Simulation summary

Fe2V4O13 in C2/m
functional: r²SCAN+U
largest atomic moment: 3.76 μB
magnetisation: 0.00 T
lead of parallel spins over the best other order: -5.8 meV per magnetic atom